Compound & Case & Functional & Remark & Length of the shortest nitrogen–hydrogen bond [Å] & Distance from N to its farthest bonded H neighbor [Å] & Nitrogen–silicon bond length [Å] & Nitrogen–silicon bond distance to the adsorbate [Å] & d(H···N) of the donated H-bond [Å] \\
\hline
Si(100)-(2×1) with every dimer capped by one NH$_{2}$ and one H, the NH$_{2}$ groups aligned on one side of the row & surface N atom (bonded to 2 H and Si, and to Si of the adsorbate; donating an H bond to N; 0.1 Å below the adsorbate-free surface's top heavy atom) beside intact adsorbed SiH2I2, coverage 0.85 per nm² & r²SCAN+rVV10 & at best metastable, as a reacted form is lower & 1.02 & 1.03 & 1.83 & 2.06 & 2.28 \\